## bare GeO2 rutile (110), etch step PF3(g) → F (on 1 Ge) + PF2 (on 1 O) (PF3 breaking its P-F bond), 1.07 nm² surface cell
r²SCAN+rVV10 results
remark: sensitive to the slab's thickness; charges from the smooth valence density
Bader charge of the reacting Ge atom at the transition state: 2.59 e
Bader charge of the reacting O atom at the transition state: -1.25 e
Bader charge of the reacting P atom at the transition state: 2.25 e
Bader charge of the reacting F atom at the transition state: -0.72 e